Computed values

We ran CCSD(T)//ωB97X-D3(BJ) on the SeH + rearranged NiPr2⁺ + 2e⁻ channel in the electron ionization of gas-phase SeH(NiPr2) (remark: not checked against measurements) and found that its thermochemical threshold energy at 0 K is 6.63 eV.